- AlCu₇ (112̄0) (R3̄m, no. 166), 6.4 Å thick: DFT (r2SCAN) E_surf 1.59 J m⁻²
- PbSnSe2 (Cmmm), (100) surface, 10.6 Å film: DFT (r2SCAN) (remark: doubtful) E_surf 0.36 J m⁻²
- L21 InAg₂Y (110), 9.7 Å thick: DFT-LDA (remark: doubtful: it includes the strain energy of another functional's geometry) E_surf 1.34 J m⁻²
- Ge₃Si₂C (112̄0) (P3m1, no. 156), 7.3 Å thick: GAM (remark: doubtful: it includes the strain energy of another functional's geometry) E_surf 0.26 J m⁻²
- ScAuAg (I4mm), (110) surface, 7.4 Å film: DFT (r2SCAN) E_surf 1.22 J m⁻²
- Sr2OsH6 (Fm-3m), (110) surface, 10.7 Å film: AM05 (remark: doubtful: it includes the strain energy of another functional's geometry) E_surf 0.75 J m⁻²
- Ti2FeIn (P4/mmm), (110) surface, 6.1 Å film: DFT (r2SCAN) E_surf 1.64 J m⁻²
- RhTi (010) (Cmcm, no. 63), 9.3 Å thick: DFT (r2SCAN) E_surf 1.83 J m⁻²
- RhIr₂ (001) (Immm, no. 71), 8.1 Å thick: optB86b-vdW (remark: doubtful: it includes the strain energy of another functional's geometry) E_surf 3.51 J m⁻²
- WRaF₆ (112̄0) (R3̄m, no. 166), 11.4 Å thick: DFT (r2SCAN) E_surf 0.30 J m⁻²
- Ti₄GeC₂Bi (112̄0) (P6̄m2, no. 187), 4.7 Å thick: vdW-DF2 (remark: doubtful: it includes the strain energy of another functional's geometry) E_surf 1.37 J m⁻²
- TiCoAl (Cmcm), (010) surface, 10.4 Å film: hybrid DFT (HSE06) (remark: doubtful: it includes the strain energy of another functional's geometry) E_surf 1.75 J m⁻²
- HgRb₂GeSe₄ (001) (I4̄2m, no. 121), 13.8 Å thick: DFT-LDA (remark: doubtful: it includes the strain energy of another functional's geometry) E_surf 0.69 J m⁻²
- Cs2Sb (Pnma), (110) surface, 8.8 Å film: HISS (remark: doubtful: it includes the strain energy of another functional's geometry) E_surf 0.23 J m⁻²
- AlFeGe (001) (P4/nmm, no. 129), 10.9 Å thick: r2SCAN+rVV10 E_surf 1.69 J m⁻²
- CdZn4SeTe4 (Imm2), (100) surface, 4.3 Å film: r2SCAN+D3(BJ) E_surf 0.38 J m⁻²
- BaAg2Al2 (I4/mmm), (100) surface, 8.9 Å film: DFT-LDA (remark: doubtful: it includes the strain energy of another functional's geometry) E_surf 1.01 J m⁻²
- Pd₄RhSc₅ (101) (P4/mmm, no. 123), 12.8 Å thick: r2SCAN+SOC (remark: doubtful: it includes the strain energy of another functional's geometry) E_surf 1.74 J m⁻²
- Cu₃Pt₄ (100) (I4/mmm, no. 139), 4.1 Å thick: SevenNet-l3i5 (machine-learned potential) E_surf 2.05 J m⁻²
- lithium azide (LiN₃), (010) face, 6.6 Å thick: DFT (r2SCAN) E_surf 0.24 J m⁻²
- Ta2WMo2 (Fmm2), (010) surface, 6.8 Å film: DFT (r2SCAN) E_surf 3.02 J m⁻²
- ZnIr₂V (110) (P4/mmm, no. 123), 7.9 Å thick: HSEsol (remark: doubtful: it includes the strain energy of another functional's geometry) E_surf 2.85 J m⁻²
- Zn₃Cu₂AuHf₃ (101̄0) (P6̄2m, no. 189), 6.0 Å thick: DFT (r2SCAN) E_surf 2.36 J m⁻²
- Au₂Yb (110) (I4/mmm, no. 139), 5.2 Å thick: DFT (PBEsol) E_surf 0.83 J m⁻²